Simulation summary

ordered BeTe$_{0.5}$Se$_{0.5}$ (space group I-42d, tetragonal) was studied in DFT (r2SCAN), where its lattice thermal conductivity along the most conductive direction at 300 K (BTE, r2SCAN) equals 42.63 W/(m·K).
Within DFT (r2SCAN), Rb2BaO2 (space group Pbcn) (temperature: 300) is found to have a lattice thermal conductivity along the most conductive direction at 300 K (BTE, r2SCAN) of 0.98 W/(m·K), a direction-averaged phonon thermal conductivity of the isotopically pure crystal at 300 K from the Boltzmann transport equation with r2SCAN of 0.87 W/(m·K), a relative weight of four-phonon processes in the scattering of heat-conducting phonons at 300 K (r2SCAN Boltzmann transport) of 14.2 %, a phonon MFP at 50% of cumulative κ$_{L}$ at 300 K from the Boltzmann transport equation with r2SCAN of 6.1 nm, a κ$_{L}$ along a at 300 K (BTE, r2SCAN) of 0.74 W/(m·K) and a r2SCAN lattice thermal conductivity κ$_{L}$ in the b direction at 300 K from the phonon Boltzmann equation of 0.88 W/(m·K).
Within DFT (r2SCAN), PbTi$_{2}$O$_{5}$ (space group Pmmn, orthorhombic) is found to have a lattice thermal conductivity along the most conductive direction at 300 K (BTE, r2SCAN) of 3.97 W/(m·K).
NaVO2F2 (space group P2/c) (temperature: 300) was studied in DFT (r2SCAN), where its lattice thermal conductivity along the most conductive direction at 300 K (BTE, r2SCAN) equals 2.80 W/(m·K), its direction-averaged phonon thermal conductivity of the isotopically pure crystal at 300 K from the Boltzmann transport equation with r2SCAN equals 1.87 W/(m·K), its relative weight of four-phonon processes in the scattering of heat-conducting phonons at 300 K (r2SCAN Boltzmann transport) equals 13.0 %, its phonon MFP at 50% of cumulative κ$_{L}$ at 300 K from the Boltzmann transport equation with r2SCAN equals 6.3 nm, its κ$_{L}$ along a at 300 K (BTE, r2SCAN) equals 1.48 W/(m·K) and its r2SCAN lattice thermal conductivity κ$_{L}$ in the b direction at 300 K from the phonon Boltzmann equation equals 1.33 W/(m·K).
Within DFT (r2SCAN), Ga$_{2}$Si$_{2}$O$_{7}$ (space group P2$_{1}$/c, monoclinic) is found to have a lattice thermal conductivity along the most conductive direction at 300 K (BTE, r2SCAN) of 11.51 W/(m·K) and a r2SCAN isotope effect P = (κ$_{pure}$ − κ$_{nat}$)/κ$_{nat}$ on the lattice thermal conductivity at 300 K of 0.53 %.
Zn2SiSe4 (space group I-42m) was studied in r2SCAN+rVV10, where its lattice thermal conductivity along the most conductive direction at 300 K (BTE, r2SCAN) equals 10.01 W/(m·K).
CuInTeS (space group Cc) (temperature: 300) was studied in DFT (r2SCAN), where its lattice thermal conductivity along the most conductive direction at 300 K (BTE, r2SCAN) equals 6.67 W/(m·K), its direction-averaged phonon thermal conductivity of the isotopically pure crystal at 300 K from the Boltzmann transport equation with r2SCAN equals 5.97 W/(m·K), its relative weight of four-phonon processes in the scattering of heat-conducting phonons at 300 K (r2SCAN Boltzmann transport) equals 15.2 %, its phonon MFP at 50% of cumulative κ$_{L}$ at 300 K from the Boltzmann transport equation with r2SCAN equals 120.7 nm, its κ$_{L}$ along a at 300 K (BTE, r2SCAN) equals 5.87 W/(m·K) and its r2SCAN lattice thermal conductivity κ$_{L}$ in the b direction at 300 K from the phonon Boltzmann equation equals 5.18 W/(m·K).
Within DFT (r2SCAN), Ba2Zn7F18 (space group P-1) is found to have a lattice thermal conductivity along the most conductive direction at 300 K (BTE, r2SCAN) of 1.95 W/(m·K).
BaGa$_{2}$O$_{4}$ (space group P2$_{1}$/m, monoclinic) was studied in DFT (r2SCAN), where its lattice thermal conductivity along the most conductive direction at 300 K (BTE, r2SCAN) equals 7.96 W/(m·K).
Ag2ZnIn2S5 (space group Cm) was studied in DFT (r2SCAN), where its lattice thermal conductivity along the most conductive direction at 300 K (BTE, r2SCAN) equals 1.88 W/(m·K).
Cu$_{2}$TcBr$_{6}$ (space group P2$_{1}$/c, monoclinic) (temperature: 300) was studied in DFT (r2SCAN) (remark: without scattering by spins), where its lattice thermal conductivity along the most conductive direction at 300 K (BTE, r2SCAN) equals 1.21 W/(m·K), its direction-averaged phonon thermal conductivity of the isotopically pure crystal at 300 K from the Boltzmann transport equation with r2SCAN equals 1.01 W/(m·K), its κ$_{L}$ along a at 300 K (BTE, r2SCAN) equals 1.06 W/(m·K), its r2SCAN lattice thermal conductivity κ$_{L}$ in the b direction at 300 K from the phonon Boltzmann equation equals 0.85 W/(m·K) and its lattice thermal conductivity κ$_{L}$ in the c direction at 300 K from the phonon BTE with the r2SCAN functional equals 1.03 W/(m·K).
KV$_{3}$O$_{7}$ (space group Pmmn, orthorhombic) (temperature: 300) was studied in DFT (r2SCAN) (remark: without scattering by spins), where its lattice thermal conductivity along the most conductive direction at 300 K (BTE, r2SCAN) equals 1.87 W/(m·K), its direction-averaged phonon thermal conductivity of the isotopically pure crystal at 300 K from the Boltzmann transport equation with r2SCAN equals 1.41 W/(m·K), its κ$_{L}$ along a at 300 K (BTE, r2SCAN) equals 1.72 W/(m·K), its r2SCAN lattice thermal conductivity κ$_{L}$ in the b direction at 300 K from the phonon Boltzmann equation equals 1.87 W/(m·K) and its lattice thermal conductivity κ$_{L}$ in the c direction at 300 K from the phonon BTE with the r2SCAN functional equals 0.64 W/(m·K).
Within DFT (r2SCAN), Li$_{2}$CdTiO$_{4}$ (space group I-42m, tetragonal) is found to have a lattice thermal conductivity along the most conductive direction at 300 K (BTE, r2SCAN) of 8.07 W/(m·K).
Within r2SCAN+rVV10, K$_{2}$GeSe$_{3}$ (space group P-1, triclinic) is found to have a lattice thermal conductivity along the most conductive direction at 300 K (BTE, r2SCAN) of 0.83 W/(m·K).
PtSnO$_{4}$ (space group I4$_{1}$md, tetragonal) was studied in DFT (r2SCAN), where its lattice thermal conductivity along the most conductive direction at 300 K (BTE, r2SCAN) equals 24.82 W/(m·K).
SrSiTeO$_{6}$ (space group P312, trigonal) was studied in DFT (r2SCAN), where its lattice thermal conductivity along the most conductive direction at 300 K (BTE, r2SCAN) equals 12.91 W/(m·K).